Compound; Functional; Remark; Allen-Feldman thermal conductivity at 600 K [W/m-K]
amorphous niobium tantalum oxide (Nb0.53Ta0.47O2.5); r²SCAN+rVV10; "a learned potential made the glass; the cells have voids; this method failed its lab check; its conductivities tend to be low"; 0.778
amorphous Ta62La38 oxide; r²SCAN+rVV10; "a learned potential made the glass; this method failed its lab check; its conductivities tend to be low"; 0.792